Al<sub>2</sub>S<sub>2</sub>Se<sub>2</sub>Zn (P-42m, #111) / SevenNet-l3i5 (machine-learned potential) / elastic tensor component C<sub>44</sub>: 33.01 GPa / highest phonon frequency at q = 0 for the cell used in the calculation: 443.5 cm-1 / ν<sub>VRH</sub>: 0.267 / v<sub>L</sub> (polycrystal): 4.812 km/s / v<sub>t</sub> (polycrystal): 2.713 km/s / elastic Debye temperature θ<sub>D</sub>: 316.8 K
N<sub>2</sub>STe<sub>2</sub>Y<sub>4</sub>(110) slab (C2/m, #12), 11.1 Å film / HSEsol+SOC / calculated smallest direct gap: 2.305 eV